First-principles data

Formula; Theory; Work of separation [J/m²]; Shortest distance across [Å]; Interface dipole [eV]
P63/mmc MoS2(0001) on I4/mmm CaO2(001); r2SCAN+rVV10; 0.357; 2.96; 0.265